formula & space group & system & theory & result \\
\hline
ordered LaBr$_2$I$_{0.5}$Cl$_{0.5}$ & Amm2 & - & DFT (PBEsol) & ΔH$_f$ -2.15 eV/atom \\
MgLaNi$_2$Zn$_2$ intermetallic & P-3m1 & - & HSE06 hybrid DFT & bulk modulus B$_0$ 79 GPa \\
GeSiC & P3m1 & -2% uniaxial strain along [0001] & r²SCAN+SOC & D(E) averaged from about 0.2 eV below to about 0.2 eV above E$_F$ 0.167 states/eV per atom; axial stress under uniaxial loading (tensile positive) -5.232 GPa \\
MgZr$_2$Ti intermetallic & P4/mmm & - & DFT (PBEsol) & atomic volume 20.9 A^3/atom \\